Compound & Theory & Remark & Thermochemical threshold Eth(0 K) [eV] \\
\hline
the gas-phase ion-pair formation e⁻ + GeH3(OiPr) → GeH2(OiPr)⁺ + H⁻ + e⁻ & r²SCAN-D4//ωB97X-D3(BJ) & not checked against measurements & 9.83 \\
electron-attachment-induced C2H4 loss from gas-phase SiH2(C2H4) giving SiH2⁻ & ωB97M-V//ωB97X-D3(BJ) & not checked against measurements & 0.90 \\
electron-attachment-induced H2O loss from gas-phase InCl3(OH2) giving InCl3⁻ & PBE0-D3(BJ)//ωB97X-D3(BJ) & not checked against measurements & -1.68 \\
gas-phase ion-pair dissociation e⁻ + CHCl2I → CHClI⁺ + Cl⁻ + e⁻ & B2GP-PLYP-D3(BJ)//ωB97X-D3(BJ) & not checked against measurements & 7.49 \\
gas-phase dissociative electron attachment e⁻ + HfMe(OMe) → Hf(OMe) + CH3⁻ & PBE0-D3(BJ)//ωB97X-D3(BJ) & not checked against measurements & 2.93 \\
gas-phase dissociative electron attachment e⁻ + SnCl(OEt) → Sn(OEt)⁻ + Cl & CCSD(T)//ωB97X-D3(BJ) & not checked against measurements & 3.19 \\
gas-phase dissociative electron attachment e⁻ + GeH2Ph → GeH2⁻ + Ph & PBE0-D3(BJ)//ωB97X-D3(BJ) & not checked against measurements & 1.54 \\
gas-phase dissociative ionization e⁻ + AlMe(NCO) → AlMe⁺ + NCO + 2 e⁻ & ωB97M-V//ωB97X-D3(BJ) & not checked against measurements & 11.35 \\
the gas-phase dissociative ionization e⁻ + TaO(NH2)3 → Ta(NH2)3⁺ + O + 2 e⁻ & CCSD(T)//ωB97X-D3(BJ) & not checked against measurements & 14.07 \\
gas-phase dissociative electron attachment e⁻ + Mo(NtBu)Br2 → Mo(NtBu)Br⁻ + Br & B2GP-PLYP-D3(BJ)//ωB97X-D3(BJ) & not checked against measurements; spin-contaminated & 2.42 \\
gas-phase dissociative electron attachment e⁻ + GeMe3(tBu) → GeMe3 + tBu⁻ & ωB97M-V//ωB97X-D3(BJ) & not checked against measurements & 3.22 \\
gas-phase dissociative electron attachment e⁻ + RuCpH → RuH + Cp⁻ & r²SCAN-D4//ωB97X-D3(BJ) & not checked against measurements & 1.97 \\